Computed values

Formula  Space group  System  Functional  DOS near EF (about ±0.4 eV) [states/eV per atom]
ordered Ta0.5Nb0.5Al3  Cmmm  Nb_Ta[0] defect, 32-atom supercell  DFT-PBEsol  0.163
Ba2CaPbO  P4/mmm  -  DFT-PBEsol  0.270